Computed values

Crystal & Space group & System & Method & Remark & Highest spin magnetic moment among all atomic sites [μ_B] \\
\hline
K4Re2OCl10 & Fmmm, orthorhombic & W_Re defect, on 1 of 4 sublattice sites & DFT-r2SCAN & not the ground state; doubtful: the cells may be in different spin or electronic states, so their differences needn't come from the stated change & 1.232 \\